First-principles data

r2SCAN meta-GGA run on CoFe5Pt6 [Cmmm] (remark: doubtful: it includes the strain energy of another functional's geometry) finished: formation enthalpy = -0.32 eV atom⁻¹
HSE06 hybrid DFT run on Au2BiSr2 [Cmmm] finished: density of states N(E) averaged over approximately EF ± 0.2 eV = 0.238 states/eV per atom
r2SCAN meta-GGA run on Nb2ScTa6 [P-3m1], uniaxially strained by +2% along [11-20] finished: V/N = 18.7 Å³/atom
DFT (PBEsol) run on Cd2MgNi2O5 [Cm] finished: V/N = 12.2 Å³/atom
r2SCAN+D3(BJ) run on carbon dioxide-III [Cmce], (010) in-plane biaxial strain of +2.25% finished: E_strained − E_unstrained = 0.761 meV atom⁻¹, average in-plane normal stress (+ tensile, − compressive) = 0.369 GPa
PET-OMat-S+D3(BJ) (machine-learned potential) run on C2H2N4O12 [P21/c], (010) in-plane biaxial strain of -1.2% finished: E_strained − E_unstrained = 0.202 meV atom⁻¹, average in-plane normal stress (+ tensile, − compressive) = -0.214 GPa
PET-OMat-S (machine-learned potential) run on GeMo2Nb4Si3 [Amm2] finished: V/N = 15.8 Å³/atom
r2SCAN+D3(BJ) run on beta-indium monoselenide finished: lowest Γ-point phonon frequency excluding acoustic modes (imaginary reported as negative) = 17.55 cm^-1
HSE06 hybrid DFT run on TiTa5Ge3 [R3] finished: V/N = 17.9 Å³/atom
SCAN run on FeIO6Rb [P312], pressure: 10 GPa finished: largest local spin magnetic moment μ_spin = 1.659 μB
r2SCAN meta-GGA run on BiLaNa2S4 [P-1] finished: distance from sodium to the furthest atom in its first coordination sphere = 3.012 angstrom
WC run on MnNi7 [Cmmm], keeping the MnPd7 lattice finished: calculated band-gap energy = 0.00 eV